{"formula": "Cu3K3S4", "sg": "No. 187", "case": "wavelength: 633, thickness: 10", "xc": "r2SCAN, from the optical spectrum", "plasma energy of the free electrons [eV]": 2.47}
{"formula": "Mo5SiB2", "sg": "I4/mcm", "xc": "r2SCAN, from the optical spectrum", "plasma energy of the free electrons [eV]": 4.79}
{"formula": "TcRbO3", "sg": "No. 221", "xc": "r2SCAN, from the optical spectrum", "plasma energy of the free electrons [eV]": 3.88}
{"formula": "LuPdCd", "sg": "P-62m", "case": "wavelength: 633, thickness: 10", "xc": "PBE, from the optical spectrum", "plasma energy of the free electrons [eV]": 3.63}
{"formula": "TiScN2", "sg": "No. 227", "xc": "r2SCAN, from the optical spectrum", "plasma energy of the free electrons [eV]": 5.04}
{"formula": "NaHg2", "sg": "P6/mmm", "xc": "r2SCAN, from the optical spectrum", "plasma energy of the free electrons [eV]": 6.48}
{"formula": "Y3CaTe4", "sg": "No. 221", "xc": "r2SCAN, from the optical spectrum", "plasma energy of the free electrons [eV]": 4.94}
{"formula": "half-Heusler NiTiSb", "xc": "r2SCAN, from the optical spectrum", "plasma energy of the free electrons [eV]": 3.56}
{"formula": "NbSnS2", "sg": "No. 166", "case": "wavelength: 633, thickness: 10", "xc": "PBE, from the optical spectrum", "plasma energy of the free electrons [eV]": 4.66}
{"formula": "Al2Pd2Sr", "sg": "No. 139", "xc": "r2SCAN, from the optical spectrum", "plasma energy of the free electrons [eV]": 5.93}
{"formula": "NiTiP8", "sg": "No. 163", "case": "wavelength: 633, thickness: 10", "xc": "PBEsol, from the optical spectrum", "plasma energy of the free electrons [eV]": 3.11}
{"formula": "Rb2Cd3SnBi4", "sg": "P-4m2", "xc": "r2SCAN+rVV10, from the optical spectrum", "plasma energy of the free electrons [eV]": 1.92}
{"formula": "GeNbS4", "sg": "No. 6", "xc": "r2SCAN, from the optical spectrum", "plasma energy of the free electrons [eV]": 2.77}
{"formula": "Y2CI", "sg": "No. 194", "xc": "r2SCAN+rVV10, from the optical spectrum", "plasma energy of the free electrons [eV]": 2.96}
{"formula": "Au5Ga4Sb3", "sg": "R-3m", "xc": "r2SCAN+rVV10, from the optical spectrum", "plasma energy of the free electrons [eV]": 5.70}
{"formula": "Li2Sb", "sg": "No. 225", "xc": "r2SCAN, from the optical spectrum", "plasma energy of the free electrons [eV]": 4.62}